A complex of a Zn-site vacancy and N substituting for O in ZnO (charge 0, spin 1/2, about C1 symmetry, nucleus: Zn with 4 O at 1.94 to 2.06 Å, 2.89 Å from the atom with the most spin) was studied in PBEsol on HSE06 geometries (remark: this charge is never the stable one; the isotropic part lacks core polarization), where its a_iso(⁶⁷Zn) equals 0.72 MHz and its ⁶⁷Zn dipolar hyperfine coupling T (A∥ = a_iso + 2T) equals 1.01 MHz.